First-principles data

Sc₆VBi₂ (P6̄2m, No. 189) was studied in r²SCAN, where its Im ε_inter at ħω = 3 eV equals 12 and its Im ε_inter at ħω = 5 eV equals 8.9.

Within r²SCAN, Ba₃Ag₂In₄ (C2/m, No. 12) is found to have an ε′(633 nm) of -5.9 and an imaginary part of the dielectric constant at a wavelength of 633 nm of 18.

KSnIO₆ (P312, No. 149) was studied in r²SCAN, where its shortest I–O bond length equals 1.89 Å, its shortest Sn–O bond length equals 2.07 Å and its shortest K–O bond length equals 2.76 Å.

Rh₂Ir₂Cu (P3̄m1, No. 164) was studied in r²SCAN, where its density of electronic states at εF equals 1.36 per eV per atom.